DFT results

Calculations on cubic AuNa$_3$ in Fm-3m, no. 225 with r²SCAN yield a density ρ of 4.63 g/cm^3, a formation energy with respect to competing phases of 40 meV atom⁻¹, an energy of cohesion of 1.84 eV atom⁻¹ and a DOS at E$_F$ of 0.26 per eV per atom.
With HSE, we obtain for LiNO3·H2O in Imm2 a calculated band gap E$_g$ of 5.04 eV.
With r2SCAN, from the Fermi surface, we obtain for rhombohedral Al$_4$C$_6$Zr$_3$ in R-3m, no. 166 a mean plasma energy ħω_p of 2.56 eV.
With HSE, we obtain for Mg2GeAs2 in Cm a magnetic moment of 0.00 Bohr magnetons per atom.
Calculations on rhombohedral CrLuSe$_3$ in R3c, no. 161 with r2SCAN+rVV10 yield an electron effective mass for density of states calculations of 2.13 m0, an effective electron mass m$_n$* in the direction of lowest mass of 0.82 m0, an electron effective mass in the heaviest direction of 0.95 m0, an energy of the next band above the CBM at the same k-point, relative to the CBM of 0.64 eV, a hole DOS mass of 0.30 m0 and a hole effective mass in the lightest direction of 0.37 m0.
With r²SCAN, we obtain for trigonal Na$_2$HfF$_6$ (sodium hexafluorohafnate) in P-31m, no. 162 a magnetic moment of 0.00 Bohr magnetons per atom.
With r2SCAN+rVV10, we obtain for TiAuAl in P63/mmc a volume-normalized absorption cross-section of a small spherical particle in water, averaged over λ = 700–1350 nm of 5.0 μm² per μm³ and a volume-normalized absorption cross-section of a small spherical particle in water, averaged over λ = 400–700 nm of 17.0 μm² per μm³.
Calculations on triclinic Ge$_4$Pa$_2$Pd$_3$ in P-1, no. 2 with r²SCAN yield a formation energy of -0.57 eV atom⁻¹.
With r²SCAN, we obtain for orthorhombic AgP$_{14}$Sb in Pnma, no. 62 a magnetic moment of 0.00 Bohr magnetons per atom.
With an optimally tuned hybrid, we obtain for Li4(CN2)F2 in C2/m a calculated band gap E$_g$ of 7.71 eV.
Calculations on Sc2S2BrCl in Pmm2 with HSE yield a calculated band gap E$_g$ of 3.03 eV.
Calculations on In4Sn in R-3m with r2SCAN+rVV10 yield a formation energy of 0.05 eV atom⁻¹.
Calculations on trigonal Ag$_3$Na$_3$Sb$_2$ in P-3m1, no. 164 with GGA-PBE yield a magnetic moment of 0.00 Bohr magnetons per atom.
Calculations on hexagonal Ba$_3$Bi$_2$Pd$_2$S in P6$_3$/mmc, no. 194 with r²SCAN yield a net transport spin polarization along the majority-spin direction of 0.0 %, a lowest intraband plasma frequency over all polarization directions of 0.16 eV, a maximum plasma frequency over all directions of 4.16 eV, a bulk resistivity times mean free path, ρ$_{0λ}$ of 27.7 10⁻¹⁶ Ω m², a (ρλ)_min (best transport axis) of 18.5 10⁻¹⁶ Ω m² and a r.m.s. velocity on the Fermi surface of 5.32 10⁵ m/s.
With r²SCAN, we obtain for tetragonal CrKS in P4/nmm, no. 129 a magnetic moment of 0.00 Bohr magnetons per atom.
Calculations on tetragonal AlCuLi$_2$Sb$_2$ in P-4m2, no. 115 with HSE (remark: without LO-TO splitting) yield a highest optical phonon frequency at Γ of 345 cm^-1.